Calculated properties

Formula; Space group; System; Functional; Remark; Result
monoclinic HfO2; P21/c; Zr on Hf's site next to a vacancy of O, on the O site with 3 Hf neighbours at a mean 2.08 Å, net spin 0 μB at charge +2 and 1 μB at charge +1; DD-r²SCAN; "the host also self-traps holes; such values missed their lab check"; emission width at 0 K (hole capture at charge +1) 0.53 eV
β-Si3N4; P63/m; Cd on Si's site, net spin 2 μB at charge 0 and 1 μB at charge -1; HISS; "the spin is unsure; such values missed their lab check"; emission width at 0 K (electron capture at charge 0) 0.60 eV
4H-SiC; P63mc; Cl on C's site next to a vacancy of C, on the hexagonal site of C and the hexagonal site of C, net spin 0 μB at charge +1 and 1 μB at charge 0; DD-r²SCAN; such values missed their lab check; emission width at 0 K (hole capture at charge 0) 0.49 eV
diamond cubic Si; Fd-3m; interstitial N, net spin 1 μB at charge 0 and 0 μB at charge -1, in a metastable form at charge -1; HISS; such values missed their lab check; emission width at 0 K (hole capture at charge -1) 0.18 eV